{"formula": "gas-phase reaction HfI4 + Si(OH)(NH2)3 → Hf(OSi(NH2)3)I3 + HI", "case": "second reactant: a molecular model of a silanol on nitride; surface modeled: silicon nitride", "xc": "ωB97M-V//ωB97X-D3(BJ)", "remark": "not checked against measurements; the new group bends back onto the metal, which a surface may not allow", "Δ_rH(298 K) [kJ mol⁻¹]": -71.1, "molar Gibbs energy change on reaction at 100 °C and a pressure of 1 bar [kJ mol⁻¹]": -59.9, "molar Gibbs energy change on reaction at 200 °C and a pressure of 1 bar [kJ mol⁻¹]": -56.5, "molar Gibbs energy change on reaction at 300 °C and a pressure of 1 bar [kJ mol⁻¹]": -53.1, "molar Gibbs energy change on reaction at 400 °C and a pressure of 1 bar [kJ mol⁻¹]": -49.8}
{"formula": "gas-phase reaction PdCp(allyl) + HF → PdCpF + propene", "xc": "ωB97M-V//PBE0-D3(BJ)", "remark": "not checked against measurements; unsure, as CCSD(T) disagrees; a ground state's spin is unsure", "ΔH_rxn at 298 K [kJ mol⁻¹]": 126.5, "Gibbs free energy of reaction at 298 K and 1 bar [kJ mol⁻¹]": 104, "Gibbs free energy of reaction at 500 K and 1 bar [kJ mol⁻¹]": 90, "Gibbs free energy of reaction at 700 K and 1 bar [kJ mol⁻¹]": 76}
{"formula": "gas-phase ligand exchange Pt(CH3)2(cod) + BH3 → PtH(CH3)(cod) + BH2CH3", "case": "cod: 1,5-cyclooctadiene", "xc": "ωB97M-V//ωB97X-D3(BJ)", "remark": "not checked against measurements", "Δ_rH(298 K) [kJ mol⁻¹]": -52.6, "molar Gibbs energy change on reaction at 100 °C and a pressure of 1 bar [kJ mol⁻¹]": -65.3, "molar Gibbs energy change on reaction at 200 °C and a pressure of 1 bar [kJ mol⁻¹]": -68.7, "molar Gibbs energy change on reaction at 300 °C and a pressure of 1 bar [kJ mol⁻¹]": -72.0, "molar Gibbs energy change on reaction at 400 °C and a pressure of 1 bar [kJ mol⁻¹]": -75.3}
{"formula": "the gas-phase silylation Ni(CH2CHCH2)2 + Si2H6 → Ni(CH2CHCH2)(SiH3) + SiH3CH2CHCH2", "xc": "PBE0-D3(BJ)//ωB97X-D3(BJ)", "remark": "not checked against measurements", "Δ_rH(298 K) [kJ mol⁻¹]": 105.3}
{"formula": "gas-phase reaction WO2Cl2 + NH3 → WO2Cl(NH2) + HCl", "xc": "ωB97M(2)//PBE0-D3(BJ)", "remark": "not checked against measurements", "ΔH_rxn at 298 K [kJ mol⁻¹]": 33.6}
{"formula": "gas-phase reaction Al(C2H5)2(EtCp) → Al(C2H5)2(CH3) + cyclo[C(CH2)CHCHCHCH]", "xc": "optB88-vdW//PBE0-D3(BJ)", "remark": "not checked against measurements", "Δ_rH(298 K) [kJ mol⁻¹]": 137.1}
{"formula": "gas-phase reaction Co(MeCp)(C2H4)2 + NH3 → Co(NH2)(C2H4)2 + MeCpH", "xc": "CCSD(T)//PBE0-D3(BJ)", "remark": "not checked against measurements; a large T1 diagnostic", "ΔH_rxn at 298 K [kJ mol⁻¹]": 200.1}
{"formula": "the gas-phase reaction ZnH(OiPr) → Zn + iPrOH", "xc": "r2SCAN-D4//PBE0-D3(BJ)", "remark": "not checked against measurements", "ΔH_rxn at 298 K [kJ mol⁻¹]": 49.0}